Cl2 Cu2 O1 (Fddd), S substituting for O, 1-in-6 replacement by PBEsol => substitution energy 1.1 eV
h-TiAl2, In substituting for Ti, 1-in-12 replacement by PBEsol => substitution energy 2.5 eV
L11 PtCu (R-3m), Mo substituting for Cu, 1-in-16 replacement by MACE-MPA-0 (machine-learned potential) => substitution energy 0.5 eV
O4 Sr1 W1 (C2/c), K substituting for Sr, 1-in-4 replacement by HSE06 (remark: doubtful: it includes the strain energy of another functional's geometry) => substitution energy 6.5 eV
A15 Cr, substitutional Ta (14-fold site), 1-in-32 replacement by r2SCAN => substitution energy 0.6 eV
S7 Ta2 Te1 W2 (P3m1), vanadium substituting for W (next to 3 S and 3 Te), 1-in-8 replacement by HSE06+D3(BJ) (remark: doubtful: it includes the strain energy of another functional's geometry) => substitution energy -0.3 eV
delafossite AgAlO2 (R-3m), Hg substituting for Al, 1-in-7 replacement by SevenNet-0 (machine-learned potential) => substitution energy 8.6 eV
RuAgO4 (C2/c), Mn substituting for Ru, 1 in 4 by r²SCAN+rVV10 => substitution energy -2.0 eV
Cl3 Mo1 S1 (P-1), P substituting for S, 1-in-8 replacement by N12 (remark: doubtful: it includes the strain energy of another functional's geometry) => substitution energy 0.2 eV
F6 Li1 Rh1 (R-3), Ir substituting for Rh, 1-in-4 replacement by vdW-DF (remark: doubtful: it includes the strain energy of another functional's geometry) => substitution energy -0.8 eV
hexagonal HfB2, Ti substituting for Hf, 1-in-8 replacement by r2SCAN => substitution energy 0.1 eV
Au1 Ga1 Se2 (P4_2/m), As substituting for Se, 1-in-16 replacement by AM05 (remark: doubtful: it includes the strain energy of another functional's geometry) => substitution energy 1.9 eV
Ba1 I2 O6 (C2/c), N substituting for O (site 3 of 3), 1-in-24 replacement by r2SCAN => substitution energy 4.8 eV
Au1 C1 Ni3 (Pm-3m), Cu substituting for Au, 1-in-8 replacement by PBEsol => substitution energy -0.1 eV
Ba4Ta2O9 (P63/m), In substituting for Ta, 1 in 4 by BEEF-vdW => substitution energy 9.4 eV
orthorhombic PdSe2, Re substituting for Pd, 1-in-8 replacement by SevenNet-l3i5 (machine-learned potential) => substitution energy 0.4 eV